diamond cubic Si (Fd-3m, cubic), H_{i}-O_{i} associate, charge 0, spin 1/2, about Cs symmetry, nucleus: Si with 4 Si at 2.35 to 2.36 Å, 3.51 Å from the atom with the most spin, mean of 2 alike / PBEsol on HSE06 geometries (remark: this charge is never the stable one; probably depends on the cell's size) / spin density integrated over the atom's Voronoi cell: 0.019 electrons